Q: What does harmonic transition-state theory on optB88-vdW//rev-vdW-DF2 give for the reaction Al(C2H5)(hfac)* → Al(C2H5)* + hfac* on Al-terminated θ-CuAl2(001) (hfac: hexafluoroacetylacetonate) (remark: the same calculation in rev-vdW-DF2 missed its lab check on barriers; no saddle was found on the path)?
A: The log10 of the forward rate constant in s⁻¹ (200 °C) is 0.9, the log10 of the forward rate constant in s⁻¹ (300 °C) is 3.3 and the log10 of the forward rate constant in s⁻¹ (400 °C) is 5.0.

Task: estimate the a mean-field microkinetic model on optB88-vdW//rev-vdW-DF2 (worse than guessing on published processes) result for MoOCl3 + O2 + H2 thermal ALD of Mo on an Mo(110) substrate, reactants dosed in the order listed (doses: 10 Pa for 2 s then 100 Pa for 10 s then 100 Pa for 10 s, with 5 s purges) (remark: this model missed its lab check; saturation is unsure, as dense layers rebuild the surface; no growth of Mo, with solid MoO2 favoured; that may be false, as this functional puts deposition too far uphill; the outcome rests on a by-product's vapour pressure, which is very unsure).
Answer: net Mo growth per cycle (100 °C) 0.00 atoms/nm²

Q: What does HSE06-D3(BJ)//r2SCAN+rVV10 give for the reaction Zn(HCOO)* + F* → Zn vacancy + ZnF(HCOO)(g) at a top Zn atom (originally bonded to 5 F) on (110) ZnF2 (1.65 nm² slab cell) (remark: not checked against measurements)?
A: The desorption energy of the etch product is 3.95 eV.

Task: estimate the DFT-r2SCAN result for a Zn atom (bonded to 4 O; 3.14 Å from the defect) at interstitial H (charge -1; as H on metal; nearest metals Zn at 1.6 Å, Zn at 1.7 Å, Ga at 3.0 Å, In at 3.1 Å and Zn at 3.1 Å) in a-InGaZnO4 (low density, 5.24 g/cc) (remark: such values missed their lab check; a learned potential made the glass; usually not the lowest form at this charge; includes a lasting rearrangement of the glass).
Answer: quadrupole coupling C_Q of ⁶⁷Zn -16.4 MHz and field-gradient asymmetry η 0.34